gas-phase reaction Ga(OEt) → Ga(OH) + C2H4; transition-state theory on ωB97M-V//PBE0-D3(BJ) (remark: not checked against measurements); log10 k∞ (s⁻¹) at 200 °C -16.2; log10 k∞ (s⁻¹) at 300 °C -10.9; log10 k∞ (s⁻¹) at 400 °C -7.2
carbon-doped oxide (SiCOH) with one CH3 per Si (amorphous Si₂₂C₂₂O₃₃H₆₆ model), one triplet O2 molecule; r²SCAN+rVV10 (remark: not checked against measurements; the glass is a bond-switching model; the search can miss sites where the gas takes an electron or reacts); dissolution energy at the most favourable site (referenced to the free gas, negative for binding, 5-cell median) -0.23 eV; median solution energy over 5 cells with zero-point correction (most favourable site in each, relative to the free gas, negative if bound) -0.21 eV
the reaction N(CH3)2* → CH3NCH2* + H* on Si-terminated MnP-type RhSi(011) (axes b < a < c); optB88-vdW//rev-vdW-DF2 (remark: the same calculation in rev-vdW-DF2 missed its lab check); energy barrier for the surface reaction from the adsorbed initial state 0.84 eV
melt-quenched amorphous InGaZnO₄ (quench rate 270 K/ps), Ga atom (bonded to 4 O; 3.89 Å from the defect) at an O vacancy (charge 0; the missing O was bonded to 2 In and 1 Ga; nearest metals Ga at 1.6 Å, In at 1.7 Å, In at 2.5 Å, In at 3.5 Å and In at 3.5 Å); LAK on r²SCAN geometries (remark: such values missed their lab check; a learned potential made the glass; the sign means little, as η is near 1); ⁷¹Ga QCC (C_Q) 17.6 MHz
thermal ALD of Mo on Mo(110) from MoBr4, then CH3CH2I, then H2, doses: 10 Pa for 2 s then 100 Pa for 10 s then 100 Pa for 10 s, with 5 s purges; a mean-field microkinetic model on r²SCAN+rVV10//rev-vdW-DF2 (worse than guessing on published processes) (remark: this model missed its lab check; no growth of Mo, with solid MoBr2 favoured; that may be false, as this functional puts deposition too far uphill); net Mo GPC at 100 °C 0.00 atoms/nm²
amorphous Si:H at 10 at.% H concentration (cell composition H₁₂Si₁₀₈), one triplet O2 molecule; rev-vdW-DF2 on r²SCAN+rVV10 geometries (remark: not checked against measurements; a learned potential made the glass; the search can miss sites where the gas takes an electron or reacts; for the intact gas, which may also react with the glass; in some cells the gas is partly an ion, which semilocal DFT favours, or some of the gas's spin passes to the glass, or another electronic state may be lower); dissolution energy at the most favourable site (referenced to the free gas, negative for binding, 5-cell median) -0.24 eV
diamond cubic Si (Fd-3m), interstitial Os, charge -1, spin 1/2, about D2d symmetry, nucleus: Si with 4 Si at 2.30 to 2.39 Å and 1 Os at 2.46 Å, 2.46 Å from the atom with the most spin, mean of 4 alike; PBEsol on HSE06 geometries; Voronoi atomic spin population ρ 0.069 electrons
adsorbed atomic nitrogen on (0001)-oriented Ru bearing a complete hydrogen adlayer in fcc hollows, coverage of 0.99 × 10¹⁴ cm⁻²; r²SCAN+rVV10 (remark: not checked against measurements; at best metastable, as a reacted form is lower in r2SCAN+rVV10; a bond of the surface opens); E_slab+ads − E_slab − E_ads,free -4.06 eV; E_ads (vs. ½ N₂) 0.74 eV
polar orthorhombic (Pca21) HfO2 with Al on 6.25% of the cation sites and compensating vacancies on 1.56% of the O sites, (001) film at -2% biaxial strain, one quasi-random Hf30Al2O63 cell, uniform polarization reversal with oxygen crossing the cation planes, through Pbcm; r2SCAN meta-GGA (remark: not checked against measurements); barrier height for polarization switching 146.9 meV per formula unit; energy offset of the reversed-polarization state from the starting state, without dopant migration 14.8 meV per formula unit; P_s along c (ΔP/2) 71.5 μC cm⁻²
Nb5Pd4P4 (I4/m), r2SCAN structure; LAK + Boltzmann transport with a constant mean free path (remark: the same calculation in r2SCAN missed its lab check); Hall carrier concentration n_H at 295 K (from the magnitude of the mean R_H) 1.94 ×10²² cm⁻³; Hall-effect mobility at 295 K per nm of carrier mean free path 1.37 cm² V⁻¹ s⁻¹
gaseous Co(CO)2(NO)(NH3), name: amminedicarbonyl(nitrosyl)cobalt; binary-encounter-Bethe (BEB) theory on Hartree-Fock orbitals with an ωB97M-V threshold (remark: not checked against measurements; its ionization threshold is unsure; Hartree-Fock's electronic state may differ from DFT's; spin-contaminated); total electron-impact ionization cross section at 50 eV 11.0 Å²; total electron-impact ionization cross section at 70 eV 12.6 Å²; total electron-impact ionization cross section at 100 eV 13.2 Å²; total electron-impact ionization cross section at 200 eV 11.8 Å²; total electron-impact ionization cross section at 500 eV 7.69 Å²; total electron-impact ionization cross section at 1000 eV 4.88 Å²
Nb₂O₅ (amorphous), reaction Nb-O + H2O → Nb-OH + H-O of one molecule with one Nb-O bond, at one typical 1.91 Å bond of the attacked NbO5 unit, leaving O shared by 2 Nb with a bond angle of 151°, transition-state values; r²SCAN+rVV10 (remark: a learned potential made the glass; other bonds change too; the attacked bond doesn't fully break); attacked-Nb Bader charge 2.70 e; net Bader charge on the departing O -1.22 e; QTAIM charge of the molecule's O atom -1.28 e; partial charge (Bader) on the transferred H 0.61 e
amorphous InGaZnO_x (In/Ga/Zn molar ratio 2/1/1), O atom (bonded to 3 In; 2.82 Å from the defect) at an O vacancy holding one H (charge -1; as H on metal; the missing O was bonded to 3 In and 1 Zn; nearest metals In at 2.0 Å, In at 2.1 Å, Zn at 2.3 Å, In at 2.5 Å and Zn at 3.3 Å); r2SCAN meta-GGA (remark: such values missed their lab check; a learned potential made the glass; it may ionize in a larger cell; metals trap two of the electrons, and in HSE06 such forms are almost never as stable as charge +1; includes a lasting rearrangement of the glass); ¹⁷O quadrupolar coupling constant C_Q 5.36 MHz; EFG asymmetry parameter η 0.58
free pair of neutral cobalt and zirconium atoms, zero of energy at infinitely separated atoms, lowest electronic state obtained; scalar-relativistic r²SCAN (remark: not checked against measurements; r2SCAN's free Co atom has a configuration that isn't the lowest in CCSD(T); r2SCAN's free Zr atom has a configuration that isn't the lowest in CCSD(T)); interatomic potential at 1.5 Å 2.650 eV; interatomic potential at 1.6 Å -0.259 eV; interatomic potential at 1.8 Å -2.475 eV
HZO (HfZrO₄) (No. 65), W_{Hf} defect; DD-RSH-CAM (remark: this charge state isn't settled); closest tungsten–oxygen distance, charge state +2 1.90 Å; W displacement from the ideal lattice site, charge state +2 0.01 Å; closest tungsten–oxygen distance, charge state +1 1.93 Å; W displacement from the ideal lattice site, charge state +1 0.00 Å; closest tungsten–oxygen distance, charge state 0 2.02 Å; W displacement from the ideal lattice site, charge state 0 0.00 Å
gas-phase reaction AuCl(CO) → AuCl + CO; a collision-limit estimate on r²SCAN-D4//PBE0-D3(BJ) (remark: not checked against measurements); upper-limit estimate of log10(k_∞ / s⁻¹) at T = 200 °C -10.5; upper-limit estimate of log10(k_∞ / s⁻¹) at T = 300 °C -5.6; upper-limit estimate of log10(k_∞ / s⁻¹) at T = 400 °C -2.1